{"compound": "CaGe3HCl5", "space_group": "P3m1, trigonal", "method": "r²SCAN", "minimum energy separation to the next conduction band for states near the CBM [eV]": 0.05, "closest approach in energy of the top valence band to the next lower band around the VBM [eV]": 0.00, "energy separation between the CBM and the opposite-spin conduction band edge [eV]": 0.00, "depth of the highest opposite-spin valence state below the valence band maximum [eV]": 0.00, "r2SCAN-calculated average conduction-band effective mass parallel to the layers [mₑ]": 0.07}
{"compound": "TlBa2Nb3O10", "space_group": "P4/mmm", "method": "r²SCAN", "minimum energy separation to the next conduction band for states near the CBM [eV]": 0.48, "closest approach in energy of the top valence band to the next lower band around the VBM [eV]": 0.00, "energy separation between the CBM and the opposite-spin conduction band edge [eV]": 0.00, "depth of the highest opposite-spin valence state below the valence band maximum [eV]": 0.00}
{"compound": "ZnZrNI3", "space_group": "Pmmn, orthorhombic", "method": "r²SCAN+rVV10", "minimum energy separation to the next conduction band for states near the CBM [eV]": 1.67, "closest approach in energy of the top valence band to the next lower band around the VBM [eV]": 0.00, "energy separation between the CBM and the opposite-spin conduction band edge [eV]": 0.00, "depth of the highest opposite-spin valence state below the valence band maximum [eV]": 0.00, "mean conduction-band effective mass parallel to the layers [mₑ]": 0.30}
{"compound": "Ca2AgTa3O10", "space_group": "I-4m2", "method": "r²SCAN", "minimum energy separation to the next conduction band for states near the CBM [eV]": 0.26, "closest approach in energy of the top valence band to the next lower band around the VBM [eV]": 0.00, "energy separation between the CBM and the opposite-spin conduction band edge [eV]": 0.00, "depth of the highest opposite-spin valence state below the valence band maximum [eV]": 0.00}
{"compound": "Ca2PtTe2Cl4", "space_group": "P-3m1, trigonal", "method": "r²SCAN", "minimum energy separation to the next conduction band for states near the CBM [eV]": 0.38, "closest approach in energy of the top valence band to the next lower band around the VBM [eV]": 0.00, "mean intralayer effective mass of holes with the r²SCAN functional [mₑ]": 0.81}
{"compound": "Ca2SnAsBr5", "space_group": "P3m1, trigonal", "method": "r²SCAN+rVV10", "minimum energy separation to the next conduction band for states near the CBM [eV]": 2.40, "closest approach in energy of the top valence band to the next lower band around the VBM [eV]": 0.00, "mean conduction-band effective mass parallel to the layers [mₑ]": 0.11}
{"compound": "Ca3GeSe4", "space_group": "Pmn21", "method": "r²SCAN+rVV10", "minimum energy separation to the next conduction band for states near the CBM [eV]": 0.00, "closest approach in energy of the top valence band to the next lower band around the VBM [eV]": 0.17, "energy separation between the CBM and the opposite-spin conduction band edge [eV]": 0.00, "depth of the highest opposite-spin valence state below the valence band maximum [eV]": 0.00, "heavier-carrier mean m* [mₑ]": 0.51}
{"compound": "Na2GeSeCl2", "space_group": "Pmn21", "method": "r²SCAN+rVV10", "minimum energy separation to the next conduction band for states near the CBM [eV]": 0.04, "closest approach in energy of the top valence band to the next lower band around the VBM [eV]": 0.00, "energy separation between the CBM and the opposite-spin conduction band edge [eV]": 0.00, "depth of the highest opposite-spin valence state below the valence band maximum [eV]": 0.00, "heavier-carrier mean m* [mₑ]": 0.26}